Simulation summary

Crystal, Space group, System, Functional, Remark, Result
ZrSi3C2Ge2, P3m1, at 10 gigapascals, GGA-PBE, -, electronic density of states near the Fermi level (within about 0.2 eV) 0.308 states/eV per atom
ordered TaGe0.5Si1.5, Amm2, lattice fixed to that of W2GeSi3, LAK, -, electronic density of states near the Fermi level (within about 0.2 eV) 0.242 states/eV per atom
Ti2Zr2CN3, R-3m, ε_biax = +1.5% in the (0001) plane, TPSS, -, electronic density of states near the Fermi level (within about 0.2 eV) 0.347 states/eV per atom
PdAg2ZnAl4, Amm2, +0.8% biaxial strain in the (010) plane, WC, -, electronic density of states near the Fermi level (within about 0.2 eV) 0.256 states/eV per atom; mean in-plane normal stress in the tension-positive convention 1.193 GPa
OsIrSe4 (osmium iridium selenide), P2/m, at 3 gigapascals, optB88-vdW, -, electronic density of states near the Fermi level (within about 0.2 eV) 0.953 states/eV per atom
Ni2SiAl, P4/mmm, -, LDA (VWN), -, electronic density of states near the Fermi level (within about 0.2 eV) 0.273 states/eV per atom; average v_F 7.833 10⁵ m/s
HAuO2, Pmn21, at 10 GPa, r²SCAN, -, electronic density of states near the Fermi level (within about 0.2 eV) 0.356 states/eV per atom
intermetallic AgIn, P3m1, -0.8% uniaxial strain parallel to [0001], revPBE, doubtful, electronic density of states near the Fermi level (within about 0.2 eV) 0.322 states/eV per atom
rock salt TaC, -, -, revPBE, -, electronic density of states near the Fermi level (within about 0.2 eV) 0.322 states/eV per atom; average v_F 9.470 10⁵ m/s
intermetallic ScMoGa2, Pmm2, ε_biax = +1% in the (001) plane, SCAN, -, electronic density of states near the Fermi level (within about 0.2 eV) 0.595 states/eV per atom; average v_F 3.396 10⁵ m/s; strain energy per atom 2.141 meV atom⁻¹; mean in-plane normal stress in the tension-positive convention 2.030 GPa
intermetallic Ni3Sn2Bi2, C2/m, ε_biax = -3% in the (010) plane, r²SCAN, "doubtful: the k-mesh, or the interpolation on it, may be too coarse", electronic density of states near the Fermi level (within about 0.2 eV) 0.420 states/eV per atom
Zr2NbGe6 (zirconium niobium germanide), C222, lattice fixed to that of Ta2NbGe6, GGA-PBE, -, electronic density of states near the Fermi level (within about 0.2 eV) 0.289 states/eV per atom